Simulation summary

Hf3Se2S3Te (P1) by LDA (remark: doubtful: it includes the strain energy of another functional's geometry) => formation enthalpy -1.4 eV per atom